L12 Pt3Ag in Pm-3m (+1.6% biaxial strain in the (001) plane) was studied in PBEsol (remark: without LO-TO splitting), where its highest-frequency Γ mode without LO–TO splitting equals 205 cm-1. Within PBEsol, B20 RuGe in P213 (remark: without LO-TO splitting) is found to have a highest-frequency Γ mode without LO–TO splitting of 300 cm-1. Within HSE06, stannite ZnCu$_2$GeS$_4$ (-1.5% biaxial strain in the (001) plane, other dimensions held) (remark: without LO-TO splitting) is found to have a highest-frequency Γ mode without LO–TO splitting of 403 cm-1. monoclinic Cd$_6$SeS$_3$Te$_2$ in C2, No. 5 (+1.2% shear strain between [100] and [010]) was studied in PET-OMAD-S+D3(BJ) (machine-learned potential) (remark: without LO-TO splitting), where its highest-frequency Γ mode without LO–TO splitting equals 284 cm-1. WC-type RuB was studied in PBEsol (remark: without LO-TO splitting), where its highest-frequency Γ mode without LO–TO splitting equals 562 cm-1. Within SevenNet-0 (machine-learned potential), tetragonal CuTe in P4$_2$/mnm, No. 136 (remark: without LO-TO splitting) is found to have a highest-frequency Γ mode without LO–TO splitting of 194 cm-1. trigonal Cu$_2$MgBaP$_2$ in P$\bar{3}$m1, No. 164 (+1% biaxial strain in the (11-20) plane) was studied in PBEsol (remark: without LO-TO splitting), where its highest-frequency Γ mode without LO–TO splitting equals 280 cm-1. triclinic PdS$_2$Cl$_6$ in P$\bar{1}$, No. 2 (at 2 GPa) was studied in HSE06+D3 (remark: without LO-TO splitting), where its highest-frequency Γ mode without LO–TO splitting equals 533 cm-1.